compound; space group; functional; remark; formation energy from the elements [eV/atom]
Al2 In2 N1 P3; No. 156; LAK; doubtful: it includes the strain energy of another functional's geometry; -0.44
Ag5 Mg1 Sr1; No. 119; r²SCAN+D3(BJ)-ATM; -; -0.19
ordered Sr2Al0.5Ga1.5O5; No. 42; r²SCAN+rVV10; -; -2.77
AlB2-type YB2; -; r²SCAN-L; -; -0.62
N4 Ti1 Y3; No. 65; HSE; doubtful: it includes the strain energy of another functional's geometry; -1.71
C1 Hf1 N2 Ta2; No. 71; r²SCAN; -; -1.20
Ba2SiS4; Ama2; PET-OMAD-S (machine-learned potential); -; -1.62
ordered Pb2SnSTe1.5Se0.5; No. 5; r²SCAN+SOC; doubtful: it includes the strain energy of another functional's geometry; -0.41
Hf2 N3 Zr2; No. 139; optB86b-vdW; doubtful: it includes the strain energy of another functional's geometry; -1.73
ZrMnCo3Cu; R3m; AM05; doubtful: it includes the strain energy of another functional's geometry; -0.13
Ga2 O4 Zn1; No. 74; r²SCAN+D4; -; -2.01
La2Rh4ZnGe3; P-4m2; MACE-MPA-0 (machine-learned potential); -; -0.86